When the band of the symmetric C-H stretch of CH3 bonded to C (6 modes per cell) at the reacting site after the step O-H* + Hf(NEt2)4 → O-Hf(NEt2)3* + HNEt2 on α-cristobalite SiO$_{2}$(101) slab bearing 4.9 single silanols (≡Si-OH) per square nanometer of surface (lateral cell size 1.6 nm²) is calculated with rev-vdW-DF2 (remark: the product may have lower forms), the average length of the bonds undergoing the stretching vibration is 1.103 Å.